Task: estimate the transition-state theory on HSE06-D3(BJ)//r²SCAN+rVV10 result for the reaction AsH3 → AsH2* + H* (with the H going to the surface's O, opening one of the surface's Si-O bonds) on dried a-SiO₂ with strained, exposed Si sites and 1.4 free OH/nm² (1.45 nm² slab cell, gas phase at 10 Pa) (remark: r2SCAN+rVV10 missed its lab check on sticking probabilities; one patch of a glass that a learned potential made; the slab has a lower form).
Answer: Ea(from adsorbed state, 250 °C) in the Arrhenius rate law 1.05 eV, log10 of the first-order rate constant for reaction of the adsorbed species, in s⁻¹, at 250 °C 2.3, log10 of the back-reaction rate constant in s⁻¹ at 250 °C -5.8 and log10 of the reactive sticking coefficient at 250 °C -9.2

Q: What does transition-state theory on optB88-vdW//r²SCAN+rVV10 give for the reaction Ru(tmm)(CO)3 → Ru(tmm)(CO)2* + CO (Ru(tmm)(CO)3 = tricarbonyl(trimethylenemethane)ruthenium) at a full inhibitor layer of benzenethiol (bound by PhSH + NH2* → C6H5S* + NH3; 3.4 per nm²) on amorphous Si₃N₄ film surface with NH₂ and NH site densities of 4.3 and 4.3 nm⁻², respectively (1.16 nm² slab cell, gas phase at 10 Pa) (remark: not checked against measurements; a higher saddle may lie on the way; from a constrained structure, not a true saddle; its edge-sharing tetrahedra may be unusually reactive; one patch of a glass that a learned potential made; the slab has a lower form; with estimated vibrations)?
A: The Ea(from adsorbed state, 250 °C) in the Arrhenius rate law is 2.95 eV, the log10 of the first-order rate constant for reaction of the adsorbed species, in s⁻¹, at 250 °C is -14.9, the log10 of the back-reaction rate constant in s⁻¹ at 250 °C is 11.5 and the log10 of the reactive sticking coefficient at 250 °C is -27.4.